Formula  System  Functional  Remark  Core-level Ga 2p binding-energy shift (relative to its element's mean in the defect-free film) [eV]
low-density non-crystalline InGaZnO4 (mass density 5.24 g/cm³)  Ga atom (neighbours O at 1.84, 1.87, 1.92, 2.07 and 2.09 Å; nearest metal Ga at 3.08 Å; 2.52 Å from the defect) at interstitial H (charge +1; as a hydroxyl; nearest metals Ga at 2.4 Å, Ga at 2.5 Å, Ga at 2.5 Å, Ga at 2.6 Å and Zn at 2.8 Å)  LAK ΔSCF on r2SCAN geometries  not checked against measurements; a learned potential made the glass; without the cell's charged background, about 0.2 eV higher per unit of positive charge  0.67